DFT results

free-standing wurtzite (P6_3mc) AlN(10-10) slab with 6 cation layers, 1 In (on Al) per 92 Å² 3×2 cell, clean faces, dopants in the first cation layer; PBEsol on r²SCAN+rVV10 geometries (remark: not checked against measurements); solution energy (taking up wurtzite InN and giving off wurtzite AlN) -0.104 eV per In; change on doping in the vacuum-level step (face near the dopants minus far face) -0.14 eV